{"compound": "Y2Fe3Ru", "space_group": "P63/mmc", "method": "DFT (r2SCAN)", "unscreened plasma energy of free electrons [eV]": 2.61, "least unscreened plasma energy over polarisations [eV]": 2.36, "lowest plasmon [eV]": 8.37, "plasmonic quality −ε1/ε2 at 633 nm": 0.08, "sunlight absorbed by an opaque piece [%]": 41, "daylight through a 10 nm film [%]": 22}
{"compound": "MgRhIn3 intermetallic", "space_group": "Cmcm", "method": "DFT (r2SCAN)", "unscreened plasma energy of free electrons [eV]": 5.47, "least unscreened plasma energy over polarisations [eV]": 4.90, "lowest plasmon [eV]": 12.51, "plasmonic quality −ε1/ε2 at 633 nm": 0.56, "sunlight absorbed by an opaque piece [%]": 30, "daylight through a 10 nm film [%]": 21}
{"compound": "Ta3RhAl2C (tantalum rhodium aluminum carbide)", "space_group": "Fd-3m", "method": "DFT (r2SCAN)", "unscreened plasma energy of free electrons [eV]": 2.58, "lowest plasmon [eV]": 20.17, "sunlight absorbed by an opaque piece [%]": 44, "daylight through a 10 nm film [%]": 23, "mean interband ε2 from 800 to 2500 nm": 42}
{"compound": "MgPdPt2B (magnesium palladium platinum boride)", "space_group": "P4/mmm", "method": "DFT (r2SCAN)", "unscreened plasma energy of free electrons [eV]": 4.33, "least unscreened plasma energy over polarisations [eV]": 4.20, "lowest plasmon [eV]": 15.14, "sunlight absorbed by an opaque piece [%]": 44, "daylight through a 10 nm film [%]": 20, "width of hyperbolic range [eV]": 0.00}
{"compound": "Sr2Cu9Al intermetallic", "space_group": "Cmmm", "method": "DFT (r2SCAN)", "unscreened plasma energy of free electrons [eV]": 5.30, "least unscreened plasma energy over polarisations [eV]": 4.29, "lowest plasmon [eV]": 8.87, "plasmonic quality −ε1/ε2 at 633 nm": 1.3, "sunlight absorbed by an opaque piece [%]": 26, "daylight through a 10 nm film [%]": 42}
{"compound": "Ti2Pd2In intermetallic", "space_group": "P4/mbm", "method": "DFT (r2SCAN)", "unscreened plasma energy of free electrons [eV]": 3.66, "least unscreened plasma energy over polarisations [eV]": 2.59, "lowest plasmon [eV]": 12.39, "plasmonic quality −ε1/ε2 at 633 nm": 0.11, "sunlight absorbed by an opaque piece [%]": 41, "daylight through a 10 nm film [%]": 20}
{"compound": "HfRhIrSn", "space_group": "I-4m2", "method": "DFT (r2SCAN)", "unscreened plasma energy of free electrons [eV]": 2.19, "least unscreened plasma energy over polarisations [eV]": 1.53, "lowest plasmon [eV]": 20.99, "sunlight absorbed by an opaque piece [%]": 47, "daylight through a 10 nm film [%]": 22, "width of hyperbolic range [eV]": 0.00}
{"compound": "Nb2V3B6 (niobium vanadium boride)", "space_group": "Cmmm", "method": "DFT (r2SCAN)", "unscreened plasma energy of free electrons [eV]": 4.23, "least unscreened plasma energy over polarisations [eV]": 3.82, "lowest plasmon [eV]": 23.55, "sunlight absorbed by an opaque piece [%]": 42, "daylight through a 10 nm film [%]": 22, "width of hyperbolic range [eV]": 0.00}
{"compound": "Zr2GeSb", "space_group": "R-3m", "method": "DFT (r2SCAN)", "unscreened plasma energy of free electrons [eV]": 4.09, "least unscreened plasma energy over polarisations [eV]": 2.64, "lowest plasmon [eV]": 16.93, "sunlight absorbed by an opaque piece [%]": 51, "daylight through a 10 nm film [%]": 24, "width of hyperbolic range [eV]": 0.10}
{"compound": "TiVNi6 intermetallic", "space_group": "P-6m2", "method": "DFT (r2SCAN)", "unscreened plasma energy of free electrons [eV]": 2.53, "lowest plasmon [eV]": 11.25, "plasmonic quality −ε1/ε2 at 633 nm": 0.02, "sunlight absorbed by an opaque piece [%]": 35, "daylight through a 10 nm film [%]": 10, "width of hyperbolic range [eV]": 0.00}
{"compound": "PtAgAu6 intermetallic", "space_group": "P4/mmm", "method": "DFT (r2SCAN)", "unscreened plasma energy of free electrons [eV]": 6.52, "least unscreened plasma energy over polarisations [eV]": 6.26, "lowest plasmon [eV]": 23.01, "plasmonic quality −ε1/ε2 at 633 nm": 0.82, "sunlight absorbed by an opaque piece [%]": 28, "daylight through a 10 nm film [%]": 35}
{"compound": "Ni5Al2 intermetallic", "space_group": "Cccm", "method": "DFT (r2SCAN)", "unscreened plasma energy of free electrons [eV]": 2.90, "least unscreened plasma energy over polarisations [eV]": 2.56, "lowest plasmon [eV]": 16.86, "plasmonic quality −ε1/ε2 at 633 nm": 0.49, "sunlight absorbed by an opaque piece [%]": 36, "daylight through a 10 nm film [%]": 25}